First-principles data

Formula	Space group	Case	Method	Result
monoclinic HfO2	P21/c	Sr on Hf's site next to Zr on Hf's site, charge -2	r2SCAN	O Bader charge averaged over 2 atoms located 3.1 Å from the center of the defect -1.33 e; Bader charge of one O atom 3.4 Å from the defect center -1.35 e; Bader charge of one O atom 3.8 Å from the defect center -1.36 e; Bader charge of one O atom 3.9 Å from the defect center -1.34 e; Bader charge of one O atom 4.1 Å from the defect center -1.36 e; Bader charge of one O atom 4.2 Å from the defect center -1.35 e
monoclinic ZrO2	P21/c	La on Zr's site next to Nb on Zr's site, charge 0	r2SCAN	Bader charge of one O atom 0.7 Å from the defect center -1.19 e; Bader charge of one O atom 2.4 Å from the defect center -1.32 e; Bader charge of one O atom 2.5 Å from the defect center -1.29 e; Bader charge of one O atom 2.6 Å from the defect center -1.29 e; Bader charge of one Zr atom 2.8 Å from the defect center 2.66 e; Bader charge on a single O atom at 2.9 Å from the defect centre, the lower of 2 distinct values there -1.34 e